Calculated properties

Sr2BrCl2I (P-6m2) by DFT (LDA) (remark: doubtful: the cell and its end members may not have kept one structure) → formation energy referenced to the P-6m2 phases of Sr2Br3I and Sr2Cl3I -2.531 meV atom⁻¹
NbS2 (R-3m), sheet, 4 layers by r2SCAN+rVV10 → density of states within about 0.2 eV of the Fermi energy 0.547 states/eV per atom
zinc-blende cadmium sulphide (110), 10.5 Å film by HSE06@PBE → calculated bandgap energy 2.37 eV [measured: bulk CdS (cubic, F-43m): band gap 2.5 eV (298 K)]
InW3 (Fm-3m) by PET-MAD-S 1.6 (machine-learned potential) → compression modulus 244 GPa
Cs8Mg4SbAs3I4 (P1) by DFT (LDA) → formation energy referenced to the Ima2 phases of Cs2MgAsI and Cs2MgSbI -0.374 meV atom⁻¹
TiNbRuAl2 (110) (I4mm), 4.3 Å film by DFT (LDA) → density of states within about 0.2 eV of the Fermi energy 0.588 states/eV per atom
TaNb (Cmme), (010) surface, 4.7 Å film by SevenNet-0 (machine-learned potential) → surface energy 2.24 J/m^2
SrCuSb (P63/mmc) by DFT (r2SCAN) (remark: doubtful: so small a gap may close between the k-points) → calculated bandgap energy 0.04 eV
NaLi5Sb2 (P3m1) by DFT (PBEsol) → me* 0.31 m_e
β-diniobium nitride (11-20) (P-31m), 5.2 Å film by DFT (PBE) → electron work function 3.62 eV
ordered In0.8Al0.2As0.4Sb0.6 (11-20) (R3m), 4.5 Å film by DFT (PBE) → mean nearest-neighbor separation 2.662 Å, extent of the slab's atomic coordinates along the surface normal 3.143 Å, shortest interatomic distance 2.629 Å
In4Ga4As3P5 (Amm2) by PET-OMAD-S+D3(BJ) (machine-learned potential) → Hill shear modulus 33.48 GPa, Young's modulus (Voigt–Reuss–Hill average) 86.70 GPa, highest Γ-point phonon frequency of the simulation cell 366.0 1/cm, formation energy referenced to the Amm2 phases of InGaAs2 and InGaP2 3.121 meV atom⁻¹, Poisson's ratio from the Hill-averaged bulk and shear moduli 0.295, Vickers hardness predicted by an empirical model 5.055 GPa
alpha-cristobalite-like carbon dioxide (101), 9.9 Å film by MACE-MPA-0 (machine-learned potential) → surface energy -0.27 J/m^2
ordered GaSe0.5S0.5 (P6_3mc) by PBE+D3 → calculated bandgap energy 1.30 eV
ordered SrHf0.5Ti0.5O3 (I4/m) by DFT (PBEsol) → mean atomic volume 12.6 Å³ per atom
D023-ZrGa3 (100) (I4/mmm), 6.0 Å film by DFT (PBE) → mean nearest-neighbor separation 2.740 Å, extent of the slab's atomic coordinates along the surface normal 4.505 Å, shortest interatomic distance 2.660 Å
α-ZrSi (Pnma) by r2SCAN+rVV10 → calculated bandgap energy 0.00 eV [measured: band gap 0 eV (B27, metallic, no gap)]
In3GaO6 (R3), Zn substituting for In (site 3 of 3), 1 in 12 by DFT (PBE) → total spin magnetic moment of the cell 0.999 μ_B, maximum site-projected spin moment 0.100 μ_B
ordered Ta0.25Nb0.75N (Imm2), substitutional Bi on the Nb site (BiNb) (site 2 of 2), 16.7% Bi by DFT (r2SCAN) (remark: doubtful: the average over energy may be far from the value at the Fermi level itself, and can even change the other way) → density of states within about 0.4 eV of the Fermi energy 0.217 states/eV per atom
β-NaS (P63/mmc), (11-20) surface, 6.8 Å film by DFT (PBE) → CBM depth below vacuum 2.86 eV
TeO2 (tellurium dioxide), (001)-oriented slab, about 9 Å thick, with Se for the outermost Te by DFT (PBEsol) → calculated min. direct gap 2.529 eV
CsZr2As2 (I4/mmm), (100) surface, 6.8 Å film by DFT (PBEsol) → density of states within about 0.2 eV of the Fermi energy 0.666 states/eV per atom
KMgAs (Pmmn), substitutional Li on the Mg site (LiMg), under -3% of biaxial strain in the (100) plane (on the ordered crystal's own axes), 1 in 8 by DFT (PBE) → length of lattice vector a 4.440 Å, cell length b 4.620 Å, cell parameter along the c axis 7.632 Å, average bond length at the dopant site (4 nearest neighbors) 2.738 Å, change in cell volume per atom -0.133 %
Zn6S5Se (P3m1), P substituting for S (site 1 of 5), 20% P by PBE+D3(BJ) (remark: doubtful) → calculated largest gap near EF 0.934 eV